Q: What does GGA-PBEsol give for BaAl₂Sn₂ in P4/nmm?
A: The mean atomic volume is 26.7 Å³/atom.

Q: What does GGA-PBEsol give for ordered MnSi₀.₅Ge₀.₅ in P2₁?
A: The mean atomic volume is 11.8 Å³/atom.

Q: What does B1WC give for AgAlTeSe in I212121?
A: The mean atomic volume is 26.7 Å³/atom.

Task: estimate the GGA-PBEsol result for PtAgHg₃Cu₃ in Pmmm.
Answer: mean atomic volume 15.8 Å³/atom

Task: estimate the GGA-PBEsol result for VNi4Si3 in P4/mmm.
Answer: mean atomic volume 11.1 Å³/atom

Task: estimate the GGA-PBEsol result for Hf₂Zr₃N₄ in P-3m1.
Answer: mean atomic volume 12.9 Å³/atom

Q: What does PET-OMat-S (machine-learned potential) give for ordered Rb₀.₇₅K₀.₂₅InSbH in R3m?
A: The mean atomic volume is 31.3 Å³/atom.

Q: What does r2SCAN meta-GGA give for CaZn2Al2 in I4/mmm?
A: The mean atomic volume is 19.0 Å³/atom.